Crystal & Space group & Method & Result \\
\hline
Rb2SrCeS4 & P2/m, no. 10 & r2SCAN+rVV10 & hole mass (at 4° from the normal to the bc plane) 0.88 m_e; hole mass (along b) 1.4 m_e; hole mass (at 4° from c) 1.9 m_e \\
C12H14AgF6N6Sb & C2/c, no. 15 & r2SCAN+rVV10 & hole mass (along a) 3.8 m_e; hole mass (along b) 15 m_e \\
TaOBr2Cl & C2/m & r2SCAN+rVV10 & hole mass (along b) 0.75 m_e; hole mass (at 4° from the normal to the bc plane) 21 m_e; hole mass (at 4° from c) 31 m_e \\
Cs3Pr2PmSe6 & C2/m, no. 12 & r2SCAN+rVV10 & hole mass (along a) 0.61 m_e; hole mass (along b) 0.61 m_e; hole mass (normal to the ab plane) 3.5 m_e \\
Ba3Ti2VO9 & C2/m & r2SCAN+U & hole mass (at 17° from [10−1]) 2.2 m_e; hole mass (along b) 2.7 m_e; hole mass (at 3° from [101]) 36 m_e \\
silver(I) oxalate & P21/c, no. 14 & DFT-r2SCAN & hole mass (along b) 2.1 m_e; hole mass (at 19° from the normal to the ab plane) 3.5 m_e; hole mass (at 19° from a) 5.3 m_e \\
kappa-gallia & Pna21, no. 33 & DFT-r2SCAN & hole mass (along c) 4.5 m_e; hole mass (along a) 18 m_e; hole mass (along b) 29 m_e \\
MnInF5 & C2/c, no. 15 & r2SCAN+U & hole mass (along a) 3.3 m_e; hole mass (along b) 8.3 m_e \\
MnSn2I6 & P-31m, no. 162 & r2SCAN+U+rVV10 & hole mass (in the ab plane) 0.69 m_e; hole mass (along c) 0.91 m_e \\
SrCu2TiS4 & I222 & DFT-r2SCAN & hole mass (along c) 0.28 m_e; hole mass (along b) 0.47 m_e; hole mass (along a) 1.1 m_e \\
Ba2MnB6O12 & R-3, no. 148 & r2SCAN+U & hole mass (in the ab plane) 4.7 m_e; hole mass (along c) 13 m_e \\
potassium trifluorochromate(II) & C2/m, no. 12 & r2SCAN+U & hole mass (normal to the ab plane) 4.5 m_e; hole mass (along b) 5.3 m_e; hole mass (along a) 42 m_e \\
Rb3Zn2CoF9 & P-3m1 & r2SCAN+U & hole mass (in the ab plane) 43 m_e \\
LiSrC3O3N3 & C2/c & DFT-r2SCAN & hole mass (at 5° from c) 3.3 m_e; hole mass (along b) 9.3 m_e; hole mass (at 5° from the normal to the bc plane) 11 m_e \\
NaSrBiCl6 & P-31c, no. 163 & r2SCAN+rVV10 & hole mass (in the ab plane) 15 m_e; hole mass (along c) 18 m_e \\
Cs2LiPS4 & Fddd, no. 70 & r2SCAN+rVV10 & hole mass (along b) 2.0 m_e; hole mass (along a) 2.0 m_e; hole mass (along c) 8.6 m_e \\
Gd4Zr3O12 & P1, no. 1 & DFT-r2SCAN & hole mass (at 15° from a) 6.4 m_e; hole mass (at 7° from the normal to the ac plane) 8.2 m_e; hole mass (at 5° from c) 17 m_e \\
C9H14N3O10S3Tb & P-1 & r2SCAN+rVV10 & hole mass (at 20° from [110]) 3.7 m_e; hole mass (at 20° from a) 19 m_e \\
ErFeO3 & Pnma & r2SCAN+U & hole mass (along a) 2.5 m_e; hole mass (along c) 2.9 m_e; hole mass (along b) 5.2 m_e \\
Li2PbBeO4 & I-4, no. 82 & DFT-r2SCAN & hole mass (in the ab plane) 3.1 m_e; hole mass (along c) 2.4 m_e \\
C5H5N3OS & P21/c, no. 14 & r2SCAN+rVV10 & hole mass (along b) 4.7 m_e; hole mass (at 9° from c) 11 m_e; hole mass (at 9° from the normal to the bc plane) 28 m_e \\
TbMo2SbO9 & C2/c, no. 15 & DFT-r2SCAN & hole mass (at 4° from [10−1]) 6.4 m_e; hole mass (at 16° from [101]) 17 m_e; hole mass (along b) 48 m_e \\
KNaTa2O6 & P4/mmm, no. 123 & DFT-r2SCAN & hole mass (in the ab plane) 2.0 m_e; hole mass (along c) 2.0 m_e \\
CaCO3 & P321 & DFT-r2SCAN & hole mass (in the ab plane) 2.8 m_e; hole mass (along c) 9.0 m_e \\
Ag3PSe4 & I-42m, no. 121 & r2SCAN+rVV10 & hole mass (in the ab plane) 0.71 m_e; hole mass (along c) 1.8 m_e \\
AgPdF4 & C2/m, no. 12 & DFT-r2SCAN & hole mass (along b) 2.1 m_e; hole mass (at 11° from c) 2.7 m_e; hole mass (at 11° from the normal to the bc plane) 3.3 m_e \\
Hg2GeSiP4 & I-4, no. 82 & DFT-r2SCAN & hole mass (in the ab plane) 0.49 m_e; hole mass (along c) 0.22 m_e \\
SrMn2F6 & C2/m, no. 12 & r2SCAN+U & hole mass (at 4° from the normal to the bc plane) 5.9 m_e; hole mass (at 4° from c) 40 m_e \\
Sr3PuN4 & Fmm2, no. 42 & DFT-r2SCAN & hole mass (along c) 0.61 m_e; hole mass (along a) 2.2 m_e; hole mass (along b) 7.4 m_e \\
CaCrO3 & P-1, no. 2 & r2SCAN+U & hole mass (at 18° from [1−10]) 2.3 m_e; hole mass (at 17° from the normal to the ab plane) 2.8 m_e; hole mass (at 7° from [110]) 13 m_e \\
Ba2TeBr2 & P-3m1, no. 164 & r2SCAN+rVV10 & hole mass (in the ab plane) 1.8 m_e; hole mass (along c) 14 m_e \\
SrCoSbO5 & C2/c & r2SCAN+U & hole mass (along a) 1.2 m_e; hole mass (along b) 5.3 m_e; hole mass (normal to the ab plane) 8.8 m_e \\